AlNbTiC (space group #187) by r²SCAN → density of states N(E) averaged over approximately EF ± 0.4 eV 0.321 states/eV per atom
Sn₂TiSe₆, point defect As_Se (next to 3 Sn) in a sheet, substitution level 1/18 by PBEsol → density of states N(E) averaged over approximately EF ± 0.4 eV 0.299 states/eV per atom
PdPt₃Si₂ (space group #21), point defect Au_Pd, substitution level 1/4 by revTPSS → density of states N(E) averaged over approximately EF ± 0.4 eV 0.294 states/eV per atom
SnSi₄C₃Ge₂ (space group #156), neutral point defect V_C (site 2 of 3), supercell size: 30 atoms by r²SCAN → density of states N(E) averaged over approximately EF ± 0.4 eV 0.179 states/eV per atom
PtTiSe₄ (space group #164) by r²SCAN+rVV10 → density of states N(E) averaged over approximately EF ± 0.4 eV 0.258 states/eV per atom
PbRh₆Ge (space group #187) by PBE → density of states N(E) averaged over approximately EF ± 0.4 eV 0.965 states/eV per atom
Ru3Rh2NiAl6 (space group C2/m), neutral Al vacancy (next to 2 Ni, 2 Rh and 4 Ru), 24-atom cell by PBE → density of states N(E) averaged over approximately EF ± 0.4 eV 0.448 states/eV per atom
CuPt-type GaAs₀.₅Sb₀.₅, point defect Si_As, substitution level 1/7 by BLYP → density of states N(E) averaged over approximately EF ± 0.4 eV 0.134 states/eV per atom
NbTi₄C₂N₃ (space group #160), point defect O_N (site 1 of 3), 16.7% O doping by r²SCAN → density of states N(E) averaged over approximately EF ± 0.4 eV 0.396 states/eV per atom
InPd₂La (space group #194), point defect Sn_In, substitution level 1/8 by r²SCAN+rVV10 → density of states N(E) averaged over approximately EF ± 0.4 eV 0.502 states/eV per atom
Hf₂CN (space group #166), neutral point defect C_N, supercell size: 28 atoms by LDA → density of states N(E) averaged over approximately EF ± 0.4 eV 0.225 states/eV per atom
RuHf (space group #65), neutral point defect V_Ru, biaxial ε∥ = -2% on (110), 32 atoms/cell by PBEsol → density of states N(E) averaged over approximately EF ± 0.4 eV 0.305 states/eV per atom
WTa₃C₂ (space group #156), point defect Nb_Ta (site 2 of 3), substitution level 1/12 by TPSS → density of states N(E) averaged over approximately EF ± 0.4 eV 0.322 states/eV per atom
Nb₆O₃Si₂C (space group #5) by r²SCAN → density of states N(E) averaged over approximately EF ± 0.4 eV 0.416 states/eV per atom
InGaTe2 (space group P4/mmm) by PBEsol → density of states N(E) averaged over approximately EF ± 0.4 eV 0.409 states/eV per atom
ordered Ta₁.₅Nb₁.₅Ga₂ (space group #38), point defect Sn_Ga (site 1 of 3), 12.5% Sn doping by PBE → density of states N(E) averaged over approximately EF ± 0.4 eV 0.402 states/eV per atom
Ge₇C (space group #215), point defect As_C, substitution level 1/4 by PBE → density of states N(E) averaged over approximately EF ± 0.4 eV 0.126 states/eV per atom
Al₂CuCo (space group #123) by PBE → density of states N(E) averaged over approximately EF ± 0.4 eV 0.380 states/eV per atom, spin polarization ratio near the Fermi energy -0.38 %, max. atomic spin moment ms 0.541 μB
HfZr2N3 (space group I4/mmm), C substituting for N (next to 4 Hf and 2 Zr), 16.7% C by r²SCAN → density of states N(E) averaged over approximately EF ± 0.4 eV 0.282 states/eV per atom
TaWN2 (space group Imm2), neutral W vacancy, 32-atom cell by LDA → density of states N(E) averaged over approximately EF ± 0.4 eV 0.235 states/eV per atom
A15 AlMo₃ (space group #223) by PBEsol → density of states N(E) averaged over approximately EF ± 0.4 eV 0.427 states/eV per atom
TaTiCN (space group #160), substitutional vanadium impurity at the Ti site, substitution level 1/13 by r²SCAN → density of states N(E) averaged over approximately EF ± 0.4 eV 0.322 states/eV per atom
BaPtSb (space group P-6m2) by PBE (remark: doubtful) → density of states N(E) averaged over approximately EF ± 0.4 eV 0.561 states/eV per atom
LiWO3 (space group R-3c) by RPBE → density of states N(E) averaged over approximately EF ± 0.4 eV 0.278 states/eV per atom